| crystal | space group | theory | ΔEf [eV per atom] |
|---|---|---|---|
| ordered Hf0.25Zr0.75Al2 | No. 160 | r²SCAN | -0.58 |
| PtAuBi6 | No. 148 | r2SCAN+rVV10 | -0.04 |
| Pt2AgZn | No. 166 | r²SCAN | -0.30 |
| BaNd2CoS5 | I4/mcm | r²SCAN | -2.00 |
| IrBr2F2 | No. 65 | r2SCAN+rVV10 | -1.00 |
| Mn4FeGe | No. 65 | r²SCAN | -0.08 |
| AgGaCl5 | C2/c | r2SCAN+rVV10 | -1.03 |
| BaFe3As3 | No. 11 | r²SCAN | -0.47 |
| CsCaVO4 | No. 11 | r²SCAN | -2.82 |
| ZrCoH3 | Cmcm | r²SCAN | -0.44 |
| AgNb4S8 | No. 160 | r2SCAN+rVV10 | -1.14 |
| La4MgGe2 | No. 9 | r²SCAN | -0.58 |
| Hf4Ni2SbP | No. 6 | r²SCAN | -0.77 |
| Pd5AlSe | No. 123 | r²SCAN | -0.48 |
| Sc6NiRu5 | No. 71 | r²SCAN | -0.58 |
| SmPd2Ge | No. 62 | r²SCAN | -0.93 |
| YPt9Sn2 | No. 123 | r²SCAN | -0.61 |
| CaCu2GaS4 | No. 121 | r²SCAN | -0.96 |
| SrNiSnAs | No. 63 | r²SCAN | -0.68 |
| BaSr8Au4 | No. 12 | r²SCAN | -0.53 |
| Li4TlBiO6 | No. 5 | r²SCAN | -1.52 |
| NbPN3 | No. 38 | r²SCAN | -0.73 |
| MnP2O7 | No. 176 | r2SCAN+U | -2.24 |
| UNp3N4 | I4/mmm | r²SCAN | -1.56 |